Computed values

gaseous SbCl2(OiPr), name: dichloro(isopropoxo)antimony | ωB97X-D3(BJ) | Sb-Cl distance (center to ligand) 2.339 Å | Sb-O distance 1.912 Å | Cl-Sb-Cl angle 95 degrees | Cl-Sb-O angle 98 degrees